Simulation summary

MgS2 (P-42_1m) / HSEsol / calculated Eg (direct) 2.83 eV / volumetric mass density 2.53 g/cm^3 / energy relative to competing phases 200 meV atom⁻¹